DFT results

We ran SevenNet-0 (machine-learned potential) on ordered SrS0.2Se0.8 (space group Immm) and found that its lowest zone-center optical phonon frequency (negative if imaginary) is 57.40 cm-1.

We ran DFT (PBEsol) on BaSr2Zn4 (space group Immm) and found that its lowest zone-center optical phonon frequency (negative if imaginary) is 55.98 cm-1.